First-principles data

Calculations on the reaction SiH4(g) + Cl* → SiH3* + HCl(g) (exchange with a surface group; the two bonds swap partners) at a surface Si atom on Cl-covered Si(001)-2×1 (in-plane supercell area 2.36 nm²) with ωB97M-V//r2SCAN+rVV10 with a CCSD(T) cluster correction (remark: not checked against measurements) yield an adsorption energy of the reactant before it reacts (negative values mean binding) of -0.13 eV.